Simulation summary

Task: estimate the r²SCAN on r²SCAN+rVV10 geometries result for an O atom (in C4H10O2Si; bonded to C and Si; one of 2 alike) of the adsorbed product of the step O-H* + O-Si(OEt)3* → (O)2Si(OEt)2* + EtOH (earlier: Si(OEt)4 binds at O-H and loses OEt as EtOH) on a-SiO2 (4.1 OH/nm²) (adsorbate coverage of 0.69 per nm²) (remark: one small patch, and a learned potential made the glass; the surface is metastable, as it has a lower form; the product may have lower forms).
Answer: Bader charge of O (ground state) -1.41 e, Bader charge of O (with the core hole, counting its charge) -0.78 e, adsorbate's gain of Bader electrons with the core hole (which overstates the charge transfer) 0.12 and range of the initial-state O 1s shifts over the like atoms (highest less lowest) 0.27 eV

Task: estimate the r²SCAN result for a vacancy on the O sublattice adjacent to a C-for-O substitution (V_O–C_O) in m-HfO2 (O site (4 × Hf, 2.14–2.25 Å), q = -2).
Answer: Bader charge of O (one atom 3.9 Å from the defect's centre) -1.37 e, Bader charge of O (one atom 4.0 Å from the defect's centre) -1.36 e, Bader charge of O (one atom 4.7 Å from the defect's centre) -1.30 e and Bader charge of O (one atom 5.3 Å from the defect's centre) -1.30 e